{"compound": "UIn2TlTe4", "space_group": "P2/m", "method": "r²SCAN+rVV10", "formation energy [eV/atom]": -0.55}
{"compound": "Cu3Sr", "space_group": "Pmmn", "method": "r²SCAN", "formation energy [eV/atom]": -0.04}
{"compound": "K2TlCu2Cl7", "space_group": "I4/mmm", "method": "r²SCAN+rVV10", "formation energy [eV/atom]": -1.38}
{"compound": "Rb3UPu2S6", "space_group": "C2/m", "method": "r²SCAN+rVV10", "formation energy [eV/atom]": -1.90}
{"compound": "Ag2Pd4Sr", "space_group": "I4/mmm", "method": "r²SCAN", "formation energy [eV/atom]": -0.28}
{"compound": "Zn2TlRbCl8", "space_group": "P-1", "method": "r²SCAN+rVV10", "formation energy [eV/atom]": -1.39}
{"compound": "WNb14Ge", "space_group": "Cmmm", "method": "r²SCAN", "formation energy [eV/atom]": -0.06}
{"compound": "InAu2Ag2MgSc2", "space_group": "P-4m2", "method": "r²SCAN", "formation energy [eV/atom]": -0.54}